RPBE run on a single Ru adatom on Cu(111) with Mg in a quarter of its top layer (remark: not checked against measurements; functionals disagree on its spin; the added element's arrangement is assumed) finished: hopping diffusion barrier in the easiest direction = 0.709 eV, barrier for exchange with a surface atom = 0.599 eV
RPBE//r2SCAN+rVV10 run on clean Si(001)-2×1, reaction SbH3(g) → SbH2* + H* (dissociative adsorption) at neighbouring atoms of two dimers in one row (bare Si and bare Si), 2.36 nm² cell (remark: r2SCAN+rVV10 missed its lab check on barriers; a state with two lone dangling bonds may have a lower, spin-polarized form) finished: activation barrier (from the adsorbed state) = 0.14 eV, transition-state energy (relative to the separated reactants) = -0.07 eV, reverse barrier = 1.60 eV